First-principles data

Crystal & Case & Theory & Remark & Result \\
\hline
gas-phase dissociation GaMe3(CO) → GaMe3 + CO & - & ωB97M-V//ωB97X-D3(BJ) & not checked against measurements & bond dissociation energy at 0 K 0.15 eV \\
β-Si$_3$N$_4$(0001) surface with 6.0 NH$_2$ and 6.0 NH groups per nm² & C atom (bonded to 2 H, C and Ga; one of 3 alike) of intact adsorbed GaEt3, adsorbed at an areal density of 0.67/nm² & r2SCAN ΔSCF on r2SCAN+rVV10 geometries & its lab check passed, but had no case like this & binding energy E$_b$ of the carbon 1s level with respect to the vacuum level of the surface without adsorbates (calibrated to one measured line) 287.30 eV \\